Simulation summary

Crystal & Space group & Functional & Result & experimental value \\
\hline
K3Dy3US8 & R-3m & r²SCAN+rVV10 shifted to the HSE06 gap & n(0) 2.07; high-frequency relative permittivity 4.27; real part of the complex refractive index at 589 nm 2.14; long-wavelength birefringence 0.144; Δn(589 nm) 0.182; direct absorption onset at α = 1 μm⁻¹ 2.77 eV & - \\
MnGa2S4 & I-42m & r²SCAN shifted to the HSE06 gap & n(0) 2.31; high-frequency relative permittivity 5.32; real part of the complex refractive index at 589 nm 2.41; long-wavelength birefringence 0.051; Δn(589 nm) 0.063; direct absorption onset at α = 1 μm⁻¹ 2.82 eV & - \\
AgNpO2(SeO3) & P21/c & r²SCAN shifted to the HSE06 gap & n(0) 1.92; high-frequency relative permittivity 3.69; real part of the complex refractive index at 589 nm 1.95; long-wavelength birefringence 0.127; Δn(589 nm) 0.133; Abbe number 44 & - \\
Ca1 Fe2 O14 P4 & P-1, no. 2 & r²SCAN+U shifted to the HSE06 gap & n(0) 1.73; high-frequency relative permittivity 3.00; real part of the complex refractive index at 589 nm 1.77; long-wavelength birefringence 0.059; Δn(589 nm) 0.071; Abbe number 27 & - \\
Cs1 I4 In1 Rb2 & P2/m, no. 10 & r²SCAN+rVV10 shifted to the HSE06 gap & n(0) 1.87; high-frequency relative permittivity 3.50; real part of the complex refractive index at 589 nm 1.95; long-wavelength birefringence 0.011; Δn(589 nm) 0.014; Abbe number 16 & - \\
C19H17BrO2 & P2_1, no. 4 & r²SCAN+rVV10 shifted to the HSE06 gap & n(0) 1.79; high-frequency relative permittivity 3.20; real part of the complex refractive index at 589 nm 1.85; long-wavelength birefringence 0.071; Δn(589 nm) 0.102; Abbe number 18 & - \\
C9H7ClF3NO4S & P-1, no. 2 & r²SCAN+rVV10 shifted to the HSE06 gap & n(0) 1.71; high-frequency relative permittivity 2.93; real part of the complex refractive index at 589 nm 1.76; long-wavelength birefringence 0.356; Δn(589 nm) 0.400; Abbe number 21 & - \\
SrZnCmRuO6 & Pc & r²SCAN shifted to the HSE06 gap & n(0) 2.41; high-frequency relative permittivity 5.80; real part of the complex refractive index at 589 nm 2.60; long-wavelength birefringence 0.050; Δn(589 nm) 0.078; direct absorption onset at α = 1 μm⁻¹ 2.67 eV & - \\
Cs2 I5 Sb1 & I4mm, no. 107 & r²SCAN+rVV10 shifted to the HSE06 gap & n(0) 2.12; high-frequency relative permittivity 4.50; real part of the complex refractive index at 589 nm 2.30; long-wavelength birefringence 0.239; Δn(589 nm) 0.357; Abbe number 6.2 & - \\
C-type diplutonium trioxide & - & r²SCAN shifted to the HSE06 gap & n(0) 2.77; high-frequency relative permittivity 7.65; real part of the complex refractive index at 589 nm 2.82; direct absorption onset at α = 1 μm⁻¹ 1.39 eV; calculated offset of the absorption onset above the band gap 0.08 eV; direct absorption onset at α = 10 μm⁻¹ 1.53 eV & Pu2O3 (phase not stated): refractive index = 2.44 (at 671 nm) \\
Fr3KTe2 & P-4m2 & r²SCAN+rVV10 shifted to the HSE06 gap & n(0) 1.96; high-frequency relative permittivity 3.85; real part of the complex refractive index at 589 nm 2.11; long-wavelength birefringence 0.002; Δn(589 nm) 0.004; direct absorption onset at α = 1 μm⁻¹ 2.69 eV & - \\
palladium(II) selenite & P2_1/m, no. 11 & r²SCAN+rVV10 shifted to the HSE06 gap & n(0) 2.12; high-frequency relative permittivity 4.51; real part of the complex refractive index at 589 nm 2.21; long-wavelength birefringence 0.211; Δn(589 nm) 0.262; Abbe number 16 & - \\
Al1 H2 O10 P3 & P2_1/c, no. 14 & r²SCAN shifted to the HSE06 gap & n(0) 1.55; high-frequency relative permittivity 2.40; real part of the complex refractive index at 589 nm 1.56; long-wavelength birefringence 0.014; Δn(589 nm) 0.014; Abbe number 93 & - \\
CeAg3F7 & Cm & r²SCAN shifted to the HSE06 gap & n(0) 1.78; high-frequency relative permittivity 3.18; real part of the complex refractive index at 589 nm 1.96; long-wavelength birefringence 0.054; Δn(589 nm) 0.117; direct absorption onset at α = 1 μm⁻¹ 2.43 eV & - \\
F1 S2 Sb1 Sr1 & P-1, no. 2 & r²SCAN+rVV10 shifted to the HSE06 gap & n(0) 2.50; high-frequency relative permittivity 6.26; real part of the complex refractive index at 589 nm 2.87; long-wavelength birefringence 0.382; Δn(589 nm) 0.720; direct absorption onset at α = 1 μm⁻¹ 2.32 eV & - \\
S4 Sc1 Si1 Tl1 & P2_1/m, no. 11 & r²SCAN shifted to the HSE06 gap & n(0) 2.43; high-frequency relative permittivity 5.88; real part of the complex refractive index at 589 nm 2.57; long-wavelength birefringence 0.089; Δn(589 nm) 0.091; Abbe number 13 & - \\
AgPdBr4 & C2/c & r²SCAN+rVV10 shifted to the HSE06 gap & n(0) 3.06; high-frequency relative permittivity 9.38; real part of the complex refractive index at 589 nm 2.45; long-wavelength birefringence 0.335; Δn(589 nm) 1.248; direct absorption onset at α = 1 μm⁻¹ 1.16 eV & - \\
PtGeAs & P21/c & r²SCAN shifted to the HSE06 gap & n(0) 5.29; high-frequency relative permittivity 28.0; real part of the complex refractive index at 589 nm 4.48; long-wavelength birefringence 0.582; Δn(589 nm) 0.685; direct absorption onset at α = 1 μm⁻¹ 0.62 eV & - \\
C8H18N2O4 & P-1, no. 2 & r²SCAN+rVV10 shifted to the HSE06 gap & n(0) 1.58; high-frequency relative permittivity 2.49; real part of the complex refractive index at 589 nm 1.59; long-wavelength birefringence 0.117; Δn(589 nm) 0.124; Abbe number 69 & - \\
C16H7CuN9 & P-1 & r²SCAN+rVV10 shifted to the HSE06 gap & n(0) 1.81; high-frequency relative permittivity 3.27; real part of the complex refractive index at 589 nm 1.87; long-wavelength birefringence 0.344; Δn(589 nm) 0.399; direct absorption onset at α = 1 μm⁻¹ 2.66 eV & - \\
BaLaReN4 & P21/m & r²SCAN shifted to the HSE06 gap & n(0) 2.36; high-frequency relative permittivity 5.55; real part of the complex refractive index at 589 nm 2.47; long-wavelength birefringence 0.094; Δn(589 nm) 0.104; Abbe number 15 & - \\
pyrochlore bismuth platinate & - & r²SCAN shifted to the HSE06 gap & n(0) 2.72; high-frequency relative permittivity 7.38; real part of the complex refractive index at 589 nm 2.93; direct absorption onset at α = 1 μm⁻¹ 2.48 eV; calculated offset of the absorption onset above the band gap 0.39 eV; direct absorption onset at α = 10 μm⁻¹ 2.94 eV & - \\
O8 Si1 Zr3 & I-42m, no. 121 & r²SCAN shifted to the HSE06 gap & n(0) 2.06; high-frequency relative permittivity 4.23; real part of the complex refractive index at 589 nm 2.09; long-wavelength birefringence 0.057; Δn(589 nm) 0.062; Abbe number 45 & - \\
F5 Ge1 V1 & C2/c, no. 15 & r²SCAN+U shifted to the HSE06 gap & n(0) 1.62; high-frequency relative permittivity 2.64; real part of the complex refractive index at 589 nm 1.65; long-wavelength birefringence 0.100; Δn(589 nm) 0.109; Abbe number 34 & - \\